- Si2GeN4 [P21/m]: DFT-LDA (remark: doubtful) effective mass of electrons 0.50 m₀
- LiCs2SbCl6 [P4/mmm]: PET-OMat-S (machine-learned potential) E_f -1.67 eV atom⁻¹